Computed values

U5Re3C8 (#127) | r²SCAN | Fermi-level density of states: 0.60 per eV per atom